Crystal  Symmetry  Case  Functional  Remark  Result
monoclinic HfO2  -  H interstitial paired with an Y substitutional on Hf, charge -1, spin 1/2, about C1 symmetry, nucleus: Hf with 7 O at 2.12 to 2.24 Å and 1 H at 2.33 Å, with the most spin  HSE06  this charge is never the stable one  local spin population from Voronoi analysis 0.308 electrons; N_s↑ − N_s↓ in the atom's PAW sphere 0.002 electrons; site-projected net spin of p character (PAW sphere) 0.003 electrons; d-projected spin magnetization within the atom's PAW sphere 0.271 electrons
3C-SiC  F-43m  C on Si's site next to interstitial H, 3C polytype, charge 0, spin 1/2, about C3v symmetry, nucleus: Si with 4 C at 1.88 to 1.90 Å, 2.63 Å from the atom with the most spin, mean of 3 alike  r2SCAN on HSE06 geometries  -  local spin population from Voronoi analysis 0.029 electrons